Simulation summary

formula & symmetry & case & method & remark & result & experiment \\
\hline
orthorhombic Co$_2$WHf$_3$Ge$_3$ & Amm2, orthorhombic & with the lattice vectors of Ti$_3$WCo$_2$Ge$_3$ & AM05 & - & N(E) within ~0.2 eV of E$_F$ 0.486 states/eV per atom & - \\
tetragonal Ni$_9$PtPd$_2$ & P4/mmm, tetragonal & - & MACE-MPA-0 (machine-learned potential) & - & ΔH$_f$ 0.00 eV per atom & - \\
NpP & P63/mmc & - & r²SCAN-L & doubtful: it relaxed to a cell whose proportions differ from the given one's by over 8% & magnetization M 2.00 μB per atom & - \\
rhombohedral ZrVCN & R3m, rhombohedral & - & TPSS & - & volume per atom 10.7 Å^3/atom & - \\
Rh3PtAl4 & R-3m & - & r2SCAN & - & ΔH$_f$ -1.11 eV per atom & - \\
cubic AlRh & P2$_1$3, cubic & - & r2SCAN & - & volumetric mass density 7.854 g/cm^3; average nearest-neighbour interatomic distance 2.503 angstrom; length of lattice vector a 4.789 angstrom; average distance from the Rh site to its 7 nearest neighbors 2.566 angstrom & AlRh (Pm-3m): density 8.1 g/cm³ (X-ray) \\
hexachlorobenzene (C$_6$Cl$_6$) & - & +0.5% (100) biaxial strain & r²SCAN+D3(BJ) & - & volume per atom 18.4 Å^3/atom & - \\
tetragonal Pb$_2$B$_2$SiO$_7$ & P-42$_1$m, tetragonal & - & DD-r²SCANH & - & calculated E$_{gap}$ 4.85 eV & - \\
rhombohedral Re$_2$Ba$_6$N$_6$O & R-3, rhombohedral & +1.6% (0001) biaxial strain & HSE06 & - & N(E) within ~0.4 eV of E$_F$ 0.397 states/eV per atom; highest spin magnetic moment among all atomic sites 0.092 μB & - \\
BaFeSeO6 & P312 & - & PET-OMat-S+D3(BJ) (machine-learned potential) & - & second-order elastic constant C$_{44}$ 38.04 GPa; ν (Hill average) 0.335; speed of sound (longitudinal, polycrystalline) 5.455 km/s; transverse sound velocity v$_t$ of the polycrystalline aggregate 2.715 km/s; Debye characteristic temperature from elastic data 374.4 K & - \\
cubic RuCr$_2$ & Fd-3m, cubic & pressurized to 1.5 GPa & optB88-vdW & - & N(E) within ~0.2 eV of E$_F$ 0.758 states/eV per atom & - \\
tetragonal AlCoFe$_2$C & P4/mmm, tetragonal & - & LDA & - & magnetization M 0.10 μB per atom & - \\